Calculated properties

At the r2SCAN level, a Ga atom (bonded to 4 O; 3.53 Å from the defect) at an O vacancy (charge 0; the missing O was bonded to 2 In and 1 Zn; nearest metals In at 1.9 Å, Zn at 2.3 Å, Zn at 2.6 Å, In at 2.7 Å and Zn at 3.2 Å) in amorphous In-Ga-Zn oxide (In:Ga:Zn = 2:1:2) (remark: such values missed their lab check; a learned potential made the glass; it may ionize in a larger cell) shows a ⁷¹Ga quadrupole coupling C_Q (eQV_zz/h) of 10.9 MHz and an EFG asymmetry parameter η of 0.44.

According to r²SCAN on HSE06 geometries, a Rhᵢ center in beta-Si₃N₄ (space group P6₃/m) (charge +2, spin 1/2, about Ci symmetry, nucleus: N with 3 Si at 1.75 to 1.76 Å and 1 Rh at 2.49 Å, 2.49 Å from the atom with the most spin, mean of 2 alike) has a ¹⁴N quadrupole coupling constant e²qQ/h of -1.22 MHz and a local spin population from Voronoi analysis of 0.103 electrons.

According to r2SCAN, a Ti_Zr center in monoclinic ZrO₂ (space group P2₁/c) (total spin moment of 1 μB in the -1 charge state and 2 μB in the -2 charge state) (remark: one charge would lose its carrier to a band; from an extrapolated curve; such barriers missed their lab check, and real ones can be far lower) has a classical electron capture barrier at charge -1 from the configuration coordinate diagram of 0.17 eV and a ΔEb for e⁻ capture (Marcus), initial charge state -1 of 0.18 eV.

According to LAK on r²SCAN geometries, Si-doped AlAs (F-43m, 3.4×10²⁰ cm⁻³, 1.56% of Al sites substituted) (neutral dopants on a regular lattice, r2SCAN cell of the dopant-free crystal, SOC off) (remark: the same calculation in HSE06 missed its lab check) has a theoretical doping-induced band gap change between the host-like band edges of -0.024 eV.

At the r²SCAN + T-matrix and Boltzmann transport level, a Ti_Mg center in rock-salt MgO (defect charge +1, spin moment 1 μB, 1×10²⁰ defects per cm³, 300 K, BTE-RTA, phonon-electron scattering not included) (remark: this method missed its lab check on dopants that give free carriers; the defect's scattering is probably a little low; leaves out scattering by the defect's spin or reorientation) shows a phonon frequency at 50% cumulative lattice thermal conductivity of 6.2 THz and a phonon mean-free-path threshold below which 50% of heat conduction occurs of 37 nm.

According to r2SCAN, the 15 O atoms (those within 4 Å of the defect) at an O vacancy (charge 0; the missing O was bonded to 3 In; nearest metals In at 1.7 Å, In at 2.0 Å, In at 2.2 Å, In at 3.2 Å and In at 3.3 Å) in amorphous In-Ga-O with In:Ga = 2:1 (remark: not checked against measurements; a learned potential made the glass) has an initial-state ⟨EB(defect) − EB(no defect)⟩ for the O 1s level of the same atoms of 0.13 eV.

At the HSE06 level, a nearest-neighbor Oᵢ–Ge_Y pair in cubic Y₂O₃ (charge +2, spin 1/2, on the Y site with 6 O at a mean 2.28 Å, about C1 symmetry, nucleus: Y with 7 O at 2.23 to 2.54 Å, 2.26 Å from the atom with the most spin) (remark: the isotropic part lacks core polarization) shows a smallest-magnitude principal component of A(⁸⁹Y) of 5.44 MHz, an yttrium-89 principal hyperfine coupling of intermediate magnitude of 5.56 MHz and a ⁸⁹Y hyperfine A-tensor eigenvalue of largest magnitude of 6.13 MHz.

According to HSE06, a Ga_Pb center in B1 PbSe (Δμi = 0 for all elements, relative to the elemental phases) (remark: not checked against measurements) has a midgap formation energy of 0.54 eV, a most stable charge state with the Fermi level at midgap of 1 e, a defect formation energy at the valence band maximum (q = +1) of 0.18 eV and a defect formation energy at the valence band maximum (q = -1) of 1.14 eV.